Computed values

ZrTaC2(110) (P4/mmm), 9.1 Å slab / MACE-MPA-0 (machine-learned potential) / γ_surf: 1.94 J m-2
HfSiO4 (C2) / PBE / enthalpy of formation: -3.02 eV atom⁻¹ [measured: HfSiO4 (hafnon (zircon structure), I41/amd): formation enthalpy = -2050.6 kJ/mol (298 K, drop solution calorimetry)]
W3S4Se2, antimony-on-selenium substitution (Sb_Se) in a sheet, 12.5% Sb doping / PBEsol (remark: doubtful) / work function: 5.67 eV
CdSiAs2 (R3m), (11-20) surface, 6.2 Å film / PBE / calculated energy band gap: 0.00 eV [measured: bulk CdSiAs2 (chalcopyrite, I-42d): band gap = 1.55 eV]
orthorhombic InVO4, tin-on-indium substitution (Sn_In), 25% Sn doping / PBE (remark: doubtful) / total spin magnetic moment of the cell: 0.206 μB / largest local magnetic moment (spin contribution): 0.053 μB
InGa2AlO6 (Cm) / PBE0+D3(BJ)-ATM / calculated energy band gap: 4.30 eV
full-Heusler Co2ZrGa (Fm-3m), (110) surface, 6.3 Å film / PBEsol / γ_surf: 1.99 J m-2
SrFCl(11-20) (P63/mmc), 4.1 Å slab / PBE+D3 / ionization energy: 7.25 eV
AuAg, thin (11-20)-oriented layer, t ≈ 7 Å, outermost Ag atoms replaced with Pt / PBEsol (remark: doubtful) / work function: 5.27 eV
GaTe (I4/mcm) / PBEsol / density ρ: 6.233 g/cm^3 / average nearest-neighbor distance ⟨dNN⟩: 2.812 angstrom / lattice constant a: 7.981 angstrom / lattice constant c: 6.603 angstrom / average distance from Ga to its 4 nearest neighbors: 2.989 angstrom [measured: GaTe (monoclinic, C2/m): density = 5.44 g/cm³]
Pt2Ga3, (0001) film, about 10 Å thick / RPBE / work function: 4.05 eV
NbP (I41md), (110) surface, 5.9 Å film / PBE (remark: doubtful: it includes the strain energy of another functional's geometry) / γ_surf: 2.20 J m-2
Hf4S4Te3Se, sheet / PBE (remark: doubtful) / conduction band minimum below the vacuum level: 4.84 eV
BaS (I4/mmm), antimony-on-sulfur substitution (Sb_S), biaxial ε∥ = +1% on (001), 12.5% Sb / PBEsol / lattice constant a: 4.544 angstrom / lattice constant c: 6.439 angstrom / ⟨d⟩ from the doped site to its 6 NNs: 3.320 angstrom / relative change in volume per atom: 1.732 %
Ti3Nb2C2N3 (R3m), tungsten-on-niobium substitution (W_Nb) (next to 3 C and 3 N), 25% W doping / revTPSS / electronic density of states near the Fermi level (within about 0.4 eV): 0.386 states/eV per atom
ZnSnO3(001) (C2/m), 18.0 Å slab / MACE-MPA-0+D3(BJ) (machine-learned potential) / γ_surf: 0.88 J m-2
SiO2, (110) film, about 9 Å thick, with S for the outermost O / optB88-vdW / work function: 3.96 eV
KBa2AsBr2 (Amm2) / PW91 / calculated largest gap near EF: 1.327 eV / calculated E_gap (HOMO-LUMO): 1.327 eV
TaW, thin (100)-oriented layer, t ≈ 10 Å, outermost Ta atoms replaced with Ti / PBEsol / electronic density of states near the Fermi level (within about 0.2 eV): 1.224 states/eV per atom
GeSi2N4 (I-42d), neutral Ge vacancy, 28-atom cell / PBE / total spin magnetic moment of the cell: 4 μB / largest local magnetic moment (spin contribution): 0.703 μB
Cu2InAlO4 (R-3m) / RPBE+D3 / electron effective mass m*: 0.54 m₀
MoAl5 (R-3c), neutral aluminum vacancy defect (v_Al) (next to 10 Al and 2 Mo), 48-atom supercell / PBE / electronic density of states near the Fermi level (within about 0.4 eV): 0.217 states/eV per atom
rock-salt ZnO(001) (Fm-3m), 10.8 Å slab / PBE / γ_surf: 0.59 J m-2
BAlAsSb (P3m1) / PET-MAD-S 1.6 (machine-learned potential) / average volume per atom: 20.8 A^3/atom
rock-salt SnTe (Fm-3m), (001) surface, 9.4 Å film / HSE06 / conduction band minimum below the vacuum level: 3.68 eV [measured: SnTe (cubic, Fm-3m): electron affinity = 4.5 eV (298 K)]
Bi2Te3 (R-3m), neutral bismuth vacancy defect (v_Bi), Te-rich case, periodic cell with 35 atoms / PBE+D3(BJ) / defect formation energy: 1.97 eV
SrRu2As2(100) (I4/mmm), 4.2 Å slab / LDA / electronic density of states near the Fermi level (within about 0.2 eV): 0.850 states/eV per atom
ScInAlN3 (Imm2) / PBEsol / lattice constant a: 3.102 angstrom / lattice parameter b: 4.478 angstrom / lattice constant c: 9.312 angstrom / density ρ: 5.875 g/cm^3 / average nearest-neighbor distance ⟨dNN⟩: 2.125 angstrom / average distance from In to its 6 nearest neighbors: 2.271 angstrom
Ga2PSb (P3m1), neutral Sb-on-P antisite, 36-atom cell, from the pure elements / PBE / defect formation energy: 0.29 eV
Cd3ZnS2Se2 (R3m), neutral zinc on the cadmium site (Zn_Cd) (site 1 of 3), 32-atom supercell / revPBE / calculated largest gap near EF: 0.924 eV / calculated E_gap (HOMO-LUMO): 0.924 eV
K2NiF4-type Ba2ZrO4, bismuth-on-zirconium substitution (Bi_Zr), 1/5 substitution / PBEsol / lattice constant a: 4.223 angstrom / lattice constant c: 13.42 angstrom / ⟨d⟩ from the doped site to its 6 NNs: 2.214 angstrom / relative change in volume per atom: 1.935 %
TaWSi4(010) (Cmmm), 8.0 Å slab / r2SCAN / calculated energy band gap: 0.00 eV